Calculations on Ti4Mn2Rh4Au2Al3Ga (Fmm2) with DFT (PBEsol) yield an average volume per atom of 14.0 Å³/atom.
With r2SCAN meta-GGA, we obtain for a neutral Zr-on-Mg antisite (14-fold site) in Mg3ZrCu4 (R-3m) (32-atom cell) a DOS near E_F (about ±0.4 eV) of 0.454 states/eV per atom.
Calculations on the (11-20) surface of rhombohedral HgK2Cs2Sb2 (R-3m) (9.1 Å thick film) with HISS (remark: doubtful: it includes the strain energy of another functional's geometry) yield a γ_surf of 0.22 J m⁻².
Calculations on hexagonal GaMn3Hf3Sb2 (P-62m) with rev-vdW-DF2 yield a net magnetization of 0.82 Bohr magnetons per atom.
With r2SCAN meta-GGA, we obtain for triclinic Ta2TiSi4Ge2 (P1) a DOS near E_F (about ±0.4 eV) of 0.261 states/eV per atom and an energy of mixing ΔE_mix (reference states: TiTa2Ge6 and TiTa2Si6, both in space group C222) of 18.36 meV atom⁻¹.
With PET-MAD-S 1.6 (machine-learned potential), we obtain for Sr substituting for Ca in BaCaAu2 (P4/mmm) (1 in 8) a substitution energy of 0.06 eV.
With PBEsol+DMFT, we obtain for GdFe2 (Fd-3m) a maximum dynamically screened moment of a d shell in the paramagnetic state of 1.178 μB and a largest instantaneous d-shell moment m_inst of 2.101 μB.
With r2SCAN+SOC, we obtain for Mg_In in trigonal InZnAg (P3m1) (site fraction 1/9) (remark: doubtful) a DOS near E_F (about ±0.4 eV) of 0.284 states/eV per atom.